First-principles data

compound & symmetry & case & method & remark & result \\
\hline
β-Si$_3$N$_4$(0001) with mixed OH/NH termination (6.0 and 6.0 groups per nm², respectively) & - & dicarbonyl(methylcyclopentadienyl)(nitrosyl)molybdenum adsorbed, in-plane cell area 1.50 nm², pressure of the gas 10 Pa & transition-state theory on HSE06-D3(BJ)//r2SCAN+rVV10 & not checked against measurements; the slab has a lower form & log10 of the equilibrium fractional coverage by the intact molecule, ignoring reactions (250 °C) -6.8 \\
the aqueous cleavage of the Si-C bond of Si(OH)2F-CH2SiH3 (a cluster model of SiC or SiCO) by water & - & 3 further explicit waters, in pure water, associative path & LC-ωPBE-D3(BJ)/SMD//B3LYP-D4 & this method missed its lab check; the change with temperature is unreliable & log10 of the Eyring rate per bond in s⁻¹ (80 °C, in pure water) -14.0; log10 of the Eyring rate per bond in s⁻¹ (160 °C, in pure water) -10.7 \\
amorphous InGaZnO$_4$ with a low mass density of 5.53 g cm⁻³ & - & O atom (bonded to 1 Ga and 3 Zn; 3.51 Å from the defect) at an O vacancy holding one H (charge -1; as H on metal; the missing O was bonded to 1 In, 1 Ga and 1 Zn; nearest metals Ga at 1.8 Å, Zn at 1.9 Å, In at 2.6 Å, Ga at 2.8 Å and Ga at 3.4 Å) & HSE06 on r2SCAN geometries & such values missed their lab check; a learned potential made the glass; metals trap two of the electrons, and in HSE06 such forms are almost never as stable as charge +1 & quadrupole coupling C_Q of ¹⁷O -4.34 MHz \\
ScAl$_7$N$_8$ & #8 & point defect $\mathrm{C_{N}}$, ordered alloy, Wyckoff 4b, NN: 3 Al + 1 Sc, d$_{avg}$ = 1.91 Å & HSE06 & a charge may not be stable; an unsure finite-size correction; the carriers may be the host's own; the host's gap may be too narrow; not checked against measurements & transition level above valence band (+5/+4) 0.26 eV; transition level below conduction band (+5/+4) 5.11 eV \\
near-interface Si dangling bond backed by three N, Si$_3$N$_4$ on the polar faces of Al$_{0.25}$Ga$_{0.75}$N & - & 5.1 Å into the amorphous Si3N4 from interface 2, the N face, (000-1), of Al0.25Ga0.75N against Si3N4, total charge 0, reaction: Si-H + H′2 → Si-H′ + HH′ & HISS + transition-state theory with a kT/h prefactor & one path at one site in one model; the products have a lower arrangement; not checked against measurements & log10 of the zero-point-corrected reverse rate per second (at 125 °C) 4.3; log10 of the zero-point-corrected reverse rate per second (at 400 °C) 8.0 \\
bare W(110) & - & W atom (in C5O5W; bonded to 5 C, and to 3 W of the surface) of reacted W(CO)6 (split into C5O5W (on W) and CO (on W)), coverage 0.88 per nm² & r2SCAN ΔSCF on r2SCAN+rVV10 geometries & its lab check passed, but had no case like this; other products may be lower; less sure for a transition metal in a compound & core-level W 4f7/2 binding energy (from the Fermi level, calibrated to one measured line) 31.10 eV; core-level W 4f7/2 binding-energy shift (relative to the substrate's own line) -0.29 eV; initial-state part of the W 4f7/2 shift (relative to the substrate's own line) -0.50 eV; final-state (screening) part of the W 4f7/2 shift (relative to the substrate's own line) 0.21 eV \\
CsCl-type RuAl & - & point defect $\mathrm{Zr_{Ru}}$ & PBEsol & not checked against measurements & isotropic principal value of the elastic dipole (positive if it expands the crystal) 13.9 eV \\
ferroelectric orthorhombic HfO$_2$ & - & ($\mathrm{Si_{Hf}}$–$\mathrm{H_{i}}$) defect complex, charge-state-specific ground-state geometry & HSE06 & not checked against measurements & lowest principal value of the elastic dipole (positive if it expands the crystal) (charge +1, Fermi level at the valence band top) -14.0 eV; middle principal value of the elastic dipole (positive if it expands the crystal) (charge +1, Fermi level at the valence band top) -3.5 eV; highest principal value of the elastic dipole (positive if it expands the crystal) (charge +1, Fermi level at the valence band top) 10.7 eV \\
gaseous ZnH(OSiMe3) & - & name: hydrido(trimethylsiloxo)zinc & ωB97X-D3(BJ) & - & Hirshfeld charge on the Zn atom 0.51 e; Hirshfeld charge on the lone H on the central Zn -0.14 e; Hirshfeld charge on the trimethylsiloxo ligand -0.37 e \\
elementary step H$_2$(ads) + I(ads) → HI(ads) + H(ads) on Cu(111) & - & - & RPBE//rev-vdW-DF2 & not checked against measurements & reaction energy (each species adsorbed separately) 1.25 eV \\
Sb_Ir defect 3.8 Å below the Ir(100) surface & - & - & BEEF-vdW on rescaled rev-vdW-DF2 geometries & the same calculation in rev-vdW-DF2 missed its lab check on pure metals; the real surface reconstructs, unlike this one & substitution energy (Sb taken from gaseous SbH3 minus 3/2 H2, Ir returned to solid Ir) -0.18 eV \\
the gas-phase dissociation NiF(acac)⁻ → Ni(acac) + F⁻ & - & acac: acetylacetonato & ωB97M-V//ωB97X-D3(BJ) & not checked against measurements & dissociation energy at 0 K 2.69 eV \\
bare Ru(0001) & - & methoxo(methyl)bis(methylcyclopentadienyl)hafnium adsorbed on a full inhibitor layer of pyridine (bound by pyridine → pyridine*; 2.5 per nm²), 1.57 nm² cell, gas at 10 Pa & transition-state theory on optB88-vdW//r2SCAN+rVV10 & not checked against measurements; with estimated vibrations & log10 of the equilibrium fractional coverage by the intact molecule, ignoring reactions (250 °C) -5.7 \\
cubic SrTiO3 & Pm-3m & Y on Ti's site, with the pure elements as reservoirs & r2SCAN with HSE06 band edges & not checked against measurements & formation energy with Fermi level in mid gap 2.06 eV; most stable charge with Fermi level in mid gap -1 e \\
SiGe & #216 & PKA on the Si sublattice, primary knock-on atom with 4 bonds to Ge, initial kinetic energy 10.9 eV, directed along [0.34 0.92 -1], 49° from head-on with a bonded neighbor, aimed 1.0 Å wide of the Si atom 3.8 Å ahead, one 144-atom simulation at 0 K & r2SCAN molecular dynamics & - & potential energy over the perfect crystal's (at 37.45 fs) 6.47 eV; potential energy over the perfect crystal's (at 55.83 fs) 8.39 eV; potential energy over the perfect crystal's (at 82.5 fs) 8.90 eV; potential energy over the perfect crystal's (at 122.25 fs) 9.31 eV; potential energy over the perfect crystal's (at 186.83 fs) 8.84 eV; potential energy over the perfect crystal's (at 276.26 fs) 8.29 eV \\
MoO(OH)Cl$_2$(ads) on Mo$_5$Si$_3$(110) with Si termination & - & - & rev-vdW-DF2 & a bond is so stretched that an adsorbate may be little more than its pieces; some starts fell apart, so it may be short-lived & shortest bond from adsorbate Mo to surface Si 2.45 Å; shortest bond from adsorbate Mo to surface Mo 2.87 Å; shortest bond from adsorbate Cl to surface Mo 2.49 Å; shortest bond from adsorbate O to surface Si 1.75 Å; shortest bond from adsorbate O to surface Mo 1.99 Å; Mo-Cl bond length within the adsorbate 2.33 Å \\
α-cristobalite SiO2(101) with 4.9 single silanols per nm² & - & etch step (*O)3Si(NH2) + HCl(g) → (*O)3SiCl + NH3(g) (HCl replacing NH2), 1.63 nm² cell & HSE06-D3(BJ)//r2SCAN+rVV10 with a CCSD(T) cluster correction & r2SCAN+rVV10 missed its lab check on barriers; a higher saddle may lie on the way; the saddle covers only a later part of the step & activation barrier (from the start of the path) 0.68 eV; transition-state energy (relative to the separated reactants) 0.01 eV \\
ZnO (wurtzite), Mg content 33.3% of cation sites & - & single-domain (0001) epitaxial film, -1% biaxial strain, alloy modeled by one Zn$_{32}$Mg$_{16}$O$_{48}$ SQS & r2SCAN & the same calculation in r2SCAN+rVV10 missed its lab check & piezoelectric constant d33,f of a clamped film (along its normal) 5.63 pm/V \\
As DB [one Al, one Ga, one In back-bonded] near the Al$_2$O$_3$/As-terminated In$_{0.5}$Ga$_{0.5}$As(001) interface & - & 1.1 Å into the In0.5Ga0.5As from interface 1, the upper As-terminated (001) face of In0.5Ga0.5As against Al2O3, total charge 0, reaction: As• + H2 → As-H + H & r2SCAN & one path at one site in one model; the released atom ends up bonded, not free; only H's modes are counted, with one too many at the saddle; not checked against measurements & zero-point correction to the forward barrier (with hydrogen) -0.142 eV; zero-point correction to the forward barrier (with deuterium) -0.101 eV; zero-point correction to the reverse barrier (with hydrogen) -0.132 eV; zero-point correction to the reverse barrier (with deuterium) -0.093 eV; zero-point correction to the reaction energy (with hydrogen) -0.011 eV; zero-point correction to the reaction energy (with deuterium) -0.007 eV \\
gaseous PbO & - & name: lead monoxide & ωB97X-D3(BJ) & - & Pb-O distance 1.893 Å \\
regular Si-O bond near the interface of monoclinic HfO2(001) on amorphous SiO2 & - & 0.6 Å into the amorphous SiO2 from interface 1, total charge 0, reaction: Si-O + H2 → Si-H + H-O & r2SCAN+rVV10 & one path at one site in one model; the bonds that change differ from those named; may include a change elsewhere in the stack; not checked against measurements & energy of the initial state relative to the neutral site alone and H2 in the gas -0.12 eV; energy of the final state relative to the neutral site alone and H2 in the gas 0.89 eV \\
aqueous conversion of [WO2(C6H5O)(OH)(H2O)2] (distorted octahedral, singlet, ligand bound by 1 phenolic O) to [WO2(C6H5O)(OH)(H2O)] (trigonal bipyramidal, singlet, ligand bound by 1 phenolic O) & - & balanced by liquid water; ligand, in any protonation state: phenolate & PBE0-D3(BJ)/SMD//B3LYP-D4 with no outer waters & not checked against measurements & standard Gibbs energy change at 25 °C 0.8 kJ/mol \\
a shorted capacitor of polar (Pca21) Hf0.5Zr0.5O2 (001) between W(001) electrodes & - & 8 cation planes thick, ordered alloy, bcc W strained to fit the film, abrupt single-domain model, polarization counted from cubic fluorite & PBEsol with a finer k-mesh on r2SCAN+rVV10 geometries & the same calculation in HSE06 missed its lab check; the electrode is strained by up to 5.2% & electron barrier (interface that the polarization points away from) 1.18 eV; electron barrier (interface that the polarization points toward) 1.37 eV; hole barrier (interface that the polarization points away from) 2.85 eV; hole barrier (interface that the polarization points toward) 2.66 eV \\
amorphous mixed oxide of indium, gallium and zinc in the atomic proportions 5:1:3 & - & O atom (bonded to 2 In and 2 Zn; to 2 In and 3 Zn without the defect; 2.72 Å from the defect) at an O vacancy holding one H (charge -1; as H on metal; the missing O was bonded to 3 In and 1 Zn; nearest metals In at 1.9 Å, Zn at 2.3 Å, In at 2.3 Å, In at 2.5 Å and In at 3.7 Å) & LAK on r2SCAN geometries & such values missed their lab check; a learned potential made the glass; it may ionize in a larger cell; metals trap two of the electrons, and in HSE06 such forms are almost never as stable as charge +1 & quadrupole coupling C_Q of ¹⁷O 1.37 MHz \\
one In atom on free-standing monolayer h-BN with a six-atom hole (one ring) whose 6 rim atoms each carry one H & - & where it lands & r2SCAN+rVV10 & this method missed its lab check & distance from the sheet's mid-plane 2.45 Å \\
gas-phase reaction SiF$_3$(SH)⁻ (weakly bound complex) → SiF$_2$(SH) + F⁻ & - & - & ωB97M-V//ωB97X-D3(BJ) & not checked against measurements & dissociation energy at 0 K 3.55 eV \\
hydroxylated α-Al$_2$O$_3$(0001) surface with 15.3 bridging OH groups per nm² & - & F atom (in F4HMoO; bonded to Mo) of the adsorbed product of the step O-MoF5* + H2O → O-MoF4(OH)* + HF (earlier: MoF6 binds at O-H and loses F as HF), adsorbate coverage of 0.73 per nm² & r2SCAN ΔSCF on r2SCAN+rVV10 geometries & not checked against measurements; the product may have lower forms; less sure, as electrons probably drifted into a level that the hole pulls down & core-level F 1s binding-energy shift (relative to F bonded to Mo in gaseous MoF6) -4.37 eV; final-state (screening) part of the F 1s shift (relative to F bonded to Mo in gaseous MoF6) -1.06 eV \\
Zr(NMe2)4 adsorbed on bare NiSi(010), in the setting Pnma, whose b is the shortest axis & - & adsorbed without dissociation, 0.44/nm² & r2SCAN+rVV10 & partly dissociated, with a bond stretched by over 18%; the thin slab distorts; the surface is metastable, as it has a lower form & deformation energy of the surface 0.25 eV; deformation energy of the adsorbate 3.29 eV; interaction energy of the deformed adsorbate and surface -7.42 eV; nonlocal dispersion term of the adsorption energy -1.15 eV \\
H-Si(111) surface with each top Si atom singly terminated & - & etch step (*Si)GeHF2 + HF(g) + H2O(g) → *SiH + GeHF3(g) + H2O(g) (HF breaking the last Ge-Si back bond, with H2O as the proton's relay), 1.15 nm² slab model & HSE06-D3(BJ)//r2SCAN+rVV10 with a ωB97M-V cluster correction & r2SCAN+rVV10 missed its lab check on barriers & activation barrier (from the adsorbed state) 2.08 eV; transition-state energy (relative to the separated reactants) 1.24 eV; reverse barrier (from the adsorbed products) 1.69 eV \\
Si–N bond scission by NH$_4$⁺/HF$_2$⁻ in water for the SiF$_3$-N(SiH$_3$)$_2$ cluster model of silicon nitride & - & associative reaction path, 1 M etchant as a preformed complex, 3 added explicit waters & r2SCAN-D4/SMD//B3LYP-D4 & this method missed its lab check; the change with temperature is unreliable; rough, as its top isn't a saddle; ωB97M-V's Si-N barriers are far below those from measured etch rates & log10 of the Eyring rate per bond in s⁻¹ (80 °C, 1 mol/L of preassociated etchant) 7.1 \\
GaN with 33.3% cation-site Sc doping in the layered-hexagonal (h-BN-type) phase, layers held planar & - & in-plane lattice fixed to that of wurtzite (0001) at +3% biaxial strain, one Ga$_{32}$Sc$_{16}$N$_{48}$ special quasirandom structure & HSE06 on r2SCAN+rVV10 geometries & not checked against measurements & energy relative to the wurtzite film 186.3 meV per formula unit \\
gas-phase addition of CH$_4$ to MoO$_2$Br$_2$ to form Mo(CH$_3$O)(OH)Br$_2$ & - & - & PW6B95-D3(BJ)//ωB97X-D3(BJ) & not checked against measurements & activation enthalpy at 298 K (from separated reactants, singlet path) 325.8 kJ/mol \\